crystal & system & theory & remark & Arrhenius activation energy of the reaction from the adsorbed state (250 °C) [eV] & log10 of the rate constant of the reaction from the adsorbed state in s⁻¹ (250 °C) & log10 of the reaction probability per collision (250 °C) \\
\hline
non-crystalline SiO2 with 4.1 surface OH groups per square nanometer & reaction O-[C3H9Si]* + Ru(EtCp)2 → O-Ru(EtCp)* + [C3H9Si]EtCp (Ru(EtCp)2 = bis(ethylcyclopentadienyl)ruthenium) at a full inhibitor layer of hexamethyldisilazane (bound by SiMe3(NHSiMe3) + H* → SiC3H9* + SiC3H11N; 2.8 per nm²), supercell area 1.45 nm², p_gas = 10 Pa & transition-state theory on rev-vdW-DF2//r²SCAN+rVV10 & not checked against measurements; from a constrained structure, not a true saddle; one patch of a glass that a learned potential made; the slab has a lower form; with estimated vibrations & 4.17 & -29.1 & -43.8 \\